DFT results

We ran r²SCAN + transition-state theory on V_O in a-Ga2O3 (mean over samples) (remark: a learned potential made the glass; not checked against measurements) and found that its log10 of the defect's diffusivity in cm²/s (charge +2, at 100 °C) is -24.1, its log10 of the defect's diffusivity in cm²/s (charge +2, at 200 °C) is -19.3, its log10 of the defect's diffusivity in cm²/s (charge +2, at 300 °C) is -16.2 and its log10 of the defect's diffusivity in cm²/s (charge +2, at 400 °C) is -14.0.

When gaseous Cu(OAc) (name: (acetato)copper) is calculated with CCSD(T)//ωB97X-D3(BJ) (remark: not checked against measurements), the vertical ionization energy is 9.15 eV, the adiabatic ionization energy is 8.71 eV, the vertical electron affinity is 0.83 eV, the adiabatic electron affinity (the anion is rearranged) is 1.07 eV and the anion vertical detachment energy (the anion is rearranged) is 1.93 eV.

When the etch step (*O)3ZrF + H2O(g) → (*O)2ZrF(OH)···*OH (H2O adding across the Zr-O back bond; Zr in place of the reacting Si atom) on (101)-oriented α-cristobalite SiO2 with 4.9 single surface silanol groups per square nanometer (1.63 nm² cell) is calculated with HSE06-D3(BJ)//r²SCAN+rVV10 with a CCSD(T) cluster correction (remark: r2SCAN+rVV10 missed its lab check on barriers), the activation barrier (from the adsorbed state) is 0.95 eV, the transition-state energy (relative to the separated reactants) is -0.11 eV and the reverse barrier is 0.20 eV.

When ZrO2 with the monoclinic P21/c structure and 3.12% cationic substitution by Sn (stress-free, one quasi-random Zr31SnO64 cell) is calculated with HSE06 on r²SCAN+rVV10 geometries (remark: not checked against measurements), the energy relative to the polar Pca21 phase is -59.7 meV per formula unit.

We ran HSE06 on r²SCAN geometries on one additional In atom in an amorphous SiO2 network carrying one OH group per six Si atoms (charge +2, Fermi level at mid-gap, mean over cells' lowest sites) (remark: not checked against measurements; the glass is a bond-switching model) and found that its solution energy (against a free In atom) is 0.29 eV.

We ran RPBE on asymmetric Σ3 (44-5)/(-2-27) tilt boundary about [1-10] in face-centred cubic aluminum (remark: not checked against measurements) and found that its work of separation is 1.32 J/m².

We ran CCSD(T)//PBE0-D3(BJ) on the gas-phase reaction AlMe(OMe)2 → Al(OMe)2 + Me (remark: not checked against measurements) and found that its bond dissociation enthalpy at 298 K is 351.6 kJ/mol.

When the reaction phenol → OPh* + H* (by O-H scission) on clean W(110) (1.13 nm² cell) is calculated with RPBE//r²SCAN+rVV10 (remark: not checked against measurements), the reaction energy (from the separated reactants to the adsorbed products) is -1.95 eV.